Calculated properties

Task: estimate the HSE06 result for interstitial H defect near the interface between SiO2 and Si(001) under a 1.5% compressive biaxial strain (1.4 Å into the amorphous SiO2 from interface 1, bonded to 1 Si at charge +1, bonded to 1 O at charge -1) (remark: one site in one model; one charge is only metastable; its rebonding leaves an atom further out short of a bond; the H stays a proton, with its electrons on the stack's own atoms; this method missed its lab check; includes rebonding).
Answer: vertical level above valence band of Si (charge 0 to +1) 0.18 eV, relaxation energy after the vertical transition (charge 0 to +1) 1.28 eV and mass-weighted displacement ΔQ between the charge states (+1/0) 11.5 amu^½ Å